Calculated properties

According to DFT-PBEsol, TiTaSi₄ (010) [Amm2] (5.3 Å thick film) has a surface energy of 2.2 J m-2.

At the DFT-PBEsol level, RuRhAl2 [P4/mmm] shows a N(E) within ~0.4 eV of EF of 0.401 states/eV per atom, an arithmetic mean of the Voigt and Reuss shear moduli of 120.5 GPa, an E_Hill of 304.9 GPa, a C11 of 364.0 GPa, a C12 of 144.8 GPa and a C13 of 140.3 GPa.